formula  symmetry  functional  result
TaCuZn2  P4mm, no. 99  r²SCAN  Vzz at the Ta nucleus 16.6 ×10²¹ V/m²; EFG asymmetry parameter η at the Ta site 0.00; magnitude of e²qQ/h at the Ta site 1270 MHz; highest pure quadrupole resonance frequency of tantalum 272 MHz; Vzz at the Cu nucleus -0.73 ×10²¹ V/m²; EFG asymmetry parameter η at the Cu site 0.00
CaRhPt2B  P4/mmm, no. 123  r²SCAN  Vzz at the Ca nucleus -0.06 ×10²¹ V/m²; EFG asymmetry parameter η at the Ca site 0.00; magnitude of e²qQ/h at the Ca site 0.056 MHz; highest pure quadrupole resonance frequency of calcium 0.012 MHz; Vzz at the Rh nucleus 1.44 ×10²¹ V/m²; EFG asymmetry parameter η at the Rh site 0.00